Formula, Space group, Case, Theory, Remark, ⁹¹Zr isotropic hyperfine coupling constant [MHz]
monoclinic ZrO2, -, "Be_Zr center, charge -1, spin 1/2, about C1 symmetry, nucleus: Zr with 7 O at 2.03 to 2.38 Å, 2.12 Å from the atom with the most spin", DD-PBE0 on HSE06 geometries, this charge is never the stable one; the isotropic part is numerically unsure by about 3 MHz; the isotropic part lacks core polarization, 19.8
HfZrO4, Pc, "Al_Zr-F_O, polar orthorhombic phase, Hf and Zr in alternate (001) planes, charge -1, spin 1/2, on the O site with 1 Hf and 2 Zr at a mean 2.11 Å, about C1 symmetry, nucleus: Zr with 6 O at 2.08 to 2.44 Å and 1 F at 2.47 Å, with the most spin", r2SCAN on HSE06 geometries, "hardly checked against measurements for such a metal; much of the isotropic part may be the PAW potential's error; the isotropic part is numerically unsure by about 3 MHz; the orbital term is left out, and may be large; the isotropic part lacks core polarization; in a test radical the isotropic part was over 25% off the all-electron value", 47.6